At the r2SCAN meta-GGA level, rhombohedral La₃CsTe₄ in #166 shows a ΔEf of -1.8 eV/atom. At the r2SCAN meta-GGA level, tetragonal HgZnSe₄C₄N₄ in #82 shows an ε∞ of 3.62, a frequency of the lowest Γ-point optical mode of 37 cm⁻¹ and a max. Gamma-point phonon frequency (incl. LO/TO splitting) of 2209 cm⁻¹. According to r2SCAN+rVV10, monoclinic RbCl₅ in #8 has a frequency of the lowest Γ-point optical mode of 19 cm⁻¹ and a max. Gamma-point phonon frequency (incl. LO/TO splitting) of 469 cm⁻¹. At the DFT (PBEsol) level, rutile IrO₂ shows an electrical resistivity of a square nanowire 8 nm wide at room temperature of 19.2 μΩ cm.